First-principles data

Formula  Case  Functional  Remark  Result
La on Zr's site in a stack of amorphous ZrO2 between TiN(001) electrodes with 5.2 more O per nm²  8.9 Å from the electrode's outer plane at interface 1, in the amorphous ZrO2, at a site bonded to 6 O, 8.6×10¹³ per cm²  DFT (r2SCAN)  one site in one model; the charge is unsure  defect charge state q at the Fermi level of the electrode -1 e
F on O's site in a stack of amorphous HfO2 and amorphous SiO2 between TiN(001) electrodes with 1.7 more O per nm²  11.0 Å from the electrode's outer plane at interface 1 (with the amorphous HfO2) and 1.2 Å from the boundary between the oxides, in the amorphous HfO2, at a site bonded to 3 Hf, 8.6×10¹³ per cm²  DFT (r2SCAN)  one site in one model  defect charge state q at the Fermi level of the electrode 1 e; Bader electrons gained by the electrode from the defect 0.39; Bader charge on F -0.80 e; nearest-neighbour distance of the F atom (F–Hf) 2.06 angstrom
F on O's site in a stack of orthorhombic Hf0.5Zr0.5O2 between W(001) electrodes  9.0 Å from the electrode's outer plane at interface 2, in the orthorhombic Hf0.5Zr0.5O2, at a site bonded to 1 Hf + 2 Zr, 7.5×10¹³ per cm²  hybrid DFT (HSE06)  one site in one model  defect charge state q at the Fermi level of the electrode 1 e; Bader electrons gained by the electrode from the defect 0.24; nearest-neighbour distance of the F atom (F–Zr) 2.17 angstrom; Bader charge on F -0.82 e
an O vacancy in a stack of orthorhombic Hf0.5Zr0.5O2 between TiN(111) electrodes with 5.6 more O per nm²  8.8 Å from the electrode's outer plane at interface 2, in the orthorhombic Hf0.5Zr0.5O2, at a site bonded to 1 Hf + 2 Zr, 6.3×10¹³ per cm²  hybrid DFT (HSE06)  one site in one model; includes a false magnetism of the electrode  defect charge state q at the Fermi level of the electrode 0.00 e; Bader electrons gained by the electrode from the defect 0.00; min. Hf-Zr dist. across vacancy 3.47 angstrom